Computed values

DFT-r2SCAN run on PtEr₂S [Cmcm], neutral V_S defect (remark: 4f moments left out) finished: change in net magnetic moment per vacancy = 0.00 μ_B
r2SCAN+rVV10 run on Ti₃PbO₇ [P2₁/m], neutral V_Ti defect finished: change in net magnetic moment per vacancy = 2 μ_B
r2SCAN+rVV10 run on AuRb₄I₃ [Cmmm], neutral V_I defect finished: change in net magnetic moment per vacancy = 1 μ_B
r2SCAN+rVV10 run on PbTb₂Te [I4₁/amd], neutral V_Te defect (remark: 4f moments left out) finished: change in net magnetic moment per vacancy = 0.00 μ_B
DFT-HSE06 run on wollastonite-type CaGeO₃, neutral V_O defect finished: change in net magnetic moment per vacancy = 0.00 μ_B
r2SCAN+rVV10 run on MnAsS₃ [C2/m], neutral V_Mn defect finished: change in net magnetic moment per vacancy = 3 μ_B
DFT-r2SCAN run on Zr₄ScN₆ [C2/m], neutral V_N defect finished: change in net magnetic moment per vacancy = 0.00 μ_B
DFT-r2SCAN run on Heusler MnCo₂Ge, neutral V_Co defect finished: change in net magnetic moment per vacancy = -2 μ_B
DFT-r2SCAN run on ZnCuKTe₂ [I4̄m2], neutral V_Zn defect finished: change in net magnetic moment per vacancy = 0.00 μ_B
DFT-r2SCAN run on IrO₂ [Pa3̄], neutral V_O defect finished: change in net magnetic moment per vacancy = -1.95 μ_B
DFT-r2SCAN run on Ta₂ZrC₃ [Immm], neutral V_C defect finished: change in net magnetic moment per vacancy = 0.00 μ_B
r2SCAN+rVV10 run on Al₃GaSb₄ [P4̄3m], neutral V_Ga defect finished: change in net magnetic moment per vacancy = 0.00 μ_B
DFT-r2SCAN run on Mn₃Ca₈N₈ [C2/m], neutral V_N defect finished: change in net magnetic moment per vacancy = -0.97 μ_B
DFT-HSE06 run on alpha-Ga₂O₃ [R3̄c], neutral V_O defect finished: change in net magnetic moment per vacancy = 0.00 μ_B
DFT-r2SCAN run on TaAl₃LaSr₃O₁₂ [Amm2], neutral V_O defect finished: change in net magnetic moment per vacancy = -2.42 μ_B
DFT-r2SCAN run on CaAlO₄B [Ccc2], neutral V_O defect finished: change in net magnetic moment per vacancy = 0.00 μ_B